DFT results

crystal	space group	system	method	remark	result
Ta-segregated W(001)/TiN(001) coincidence interface	-	one solute atom per 0.80 nm², matched at 8:9 surface cells, rotated by 45°, TiN strained by -0.2% and -0.2%	r2SCAN	not checked against measurements; an idealized interface, with no sites tried inside the TiN	free-surface segregation energy of a substitutional solute in tungsten, segregated to the W fracture surface (negative if bound) -0.60 eV
amorphous In-Ga oxide (In:Ga = 1:2)	-	Ga atom (bonded to 5 O; to 4 O without the defect; 3.08 Å from the defect) at an O vacancy (charge +2; the missing O was bonded to 2 Ga; nearest metals Ga at 1.9 Å, Ga at 2.7 Å, Ga at 2.8 Å, In at 2.8 Å and Ga at 3.1 Å)	LAK on r2SCAN geometries	such values missed their lab check; a learned potential made the glass	⁷¹Ga quadrupolar coupling constant C_Q -9.5 MHz
Ni at the Σ5 (210)[001] symmetric tilt grain boundary in fcc Al	-	one solute atom per 0.89 nm²	RPBE	the same calculation in r2SCAN missed its lab check; may depend on the cell's size	ΔE_seg for the most stable segregation site, bulk Al substitutional reference (negative = attractive) -0.85 eV
HfO2	Pca21	Al on Hf's site next to interstitial H, charge 0, C1 symmetry, local vibrational mode: the highest of 2, mainly a stretch of O-H	RPBE at r2SCAN's lattice	rough, as the stretch pulls hard on its neighbours	ω_harm 3304 cm⁻¹
wurtzite InN	P63mc	Zr on In's site, charge +1, no free-carrier scattering, averaged over directions	HSE06 (partly with r2SCAN force constants) + T-matrix and Boltzmann transport	the same calculation in r2SCAN missed its lab check on dopants that give free carriers; the defect's scattering is probably a little low	kL (300 K, defect conc. 1e17 cm⁻³) 132 W m⁻¹ K⁻¹; kL (300 K, defect conc. 1e18 cm⁻³) 131 W m⁻¹ K⁻¹; phonon contribution to the thermal conductivity at 300 K with 1 × 10¹⁹ defects per cm³ 123 W m⁻¹ K⁻¹; lattice heat conductivity for 1 × 10²⁰ defects per cubic centimetre at 300 K 91.8 W m⁻¹ K⁻¹; kL (300 K, defect conc. 1e21 cm⁻³) 47.1 W m⁻¹ K⁻¹
rutile titania	-	vanadium-for-Ti substitution, charge -1, spin 1, about D2h symmetry, nucleus: Ti with 6 O at 1.93 to 2.00 Å, 3.57 Å from the atom with the most spin, mean of 4 alike	DD-PBE0 on HSE06 geometries	-	net spin within the atom's Voronoi cell 0.006 electrons
indium zinc oxide (amorphous, 1 In per 2 Zn)	-	In atom (bonded to 5 O; 3.26 Å from the defect) at an O vacancy (charge 0; the missing O was bonded to 1 In and 3 Zn; nearest metals Zn at 1.6 Å, In at 1.6 Å, Zn at 2.2 Å, Zn at 2.8 Å and In at 3.3 Å)	HSE06 on r2SCAN geometries	such values missed their lab check, which had only other elements; a learned potential made the glass; it may ionize in a larger cell; the sign means little, as η is near 1	QCC C_Q for In-115 -280 MHz
CoCl2 adsorbed on (110)-oriented, Al/Co-terminated CoAl after prior adsorption of 6.6 H atoms per nm²	-	0.91 nm² cell	rev-vdW-DF2	-	shortest bond between an Co atom of the adsorbate and an Co atom of the surface 2.26 angstrom; nearest-neighbour Co_ads–Al_surf distance 2.43 angstrom; nearest-neighbour Cl_ads–Co_surf distance 2.30 angstrom; nearest-neighbour Cl_ads–Al_surf distance 2.54 angstrom; longest Co-Cl bond length in the adsorbate 2.21 angstrom
HCl on Si-terminated MnP-type RhSi(011) (cell axes b < a < c) pre-covered with 8.8 Cl/nm²	-	1.58 nm² cell	rev-vdW-DF2	-	nearest-neighbour Cl_ads–Rh_surf distance 2.60 angstrom; r(Cl–H) within the adsorbate 1.35 angstrom
SiI3OC(CH3)(CHC(CH3)(O))(ads) → SiI2OC(CH3)(CHC(CH3)(O))(ads) + I(ads) on CoSi2(110) (Co/Si-terminated)	-	-	harmonic transition-state theory on optB88-vdW//rev-vdW-DF2	the same calculation in rev-vdW-DF2 missed its lab check on barriers; a lower, chelated state may have been missed; the saddle has no imaginary mode on a rigid slab	log10 of the forward rate constant in s⁻¹ at 200 °C 10.8; log10 of the forward rate constant in s⁻¹ at 300 °C 11.1; log10 of the forward rate constant in s⁻¹ at 400 °C 11.4
amorphous 1:4:1 indium-gallium-zinc oxide	-	O atom (neighbours Ga at 1.84 Å (which has 3 O), Ga at 2.11 Å (4 O), Ga at 2.16 Å (6 O), Ga at 2.19 Å (5 O); 2.23 Å from the defect) at an O vacancy holding one H (charge -1; as H on metal; the missing O was bonded to 1 In and 3 Ga; nearest metals Ga at 1.8 Å, Ga at 2.0 Å, In at 2.5 Å, Ga at 2.5 Å and Ga at 3.1 Å)	r2SCAN ΔSCF	not checked against measurements; a learned potential made the glass; metals trap two of the electrons, and in HSE06 such forms are almost never as stable as charge +1; without the cell's charged background, about 0.2 eV higher per unit of positive charge	O 1s BE shift vs. mean O BE of the defect-free film -0.57 eV
HZO (HfZrO4)	Pc	C_O–Al_Hf center, polar orthorhombic phase, Hf and Zr in alternate (001) planes, charge 0, spin 1/2, on the O site with 2 Hf and 1 Zr at a mean 2.11 Å, about C1 symmetry	HSE06	-	N↑ − N↓ summed over all Al atoms 0.01 electrons; N↑ − N↓ summed over all C atoms 0.75 electrons; N↑ − N↓ summed over all Hf atoms 0.02 electrons; N↑ − N↓ summed over all O atoms 0.20 electrons; N↑ − N↓ summed over all Zr atoms 0.02 electrons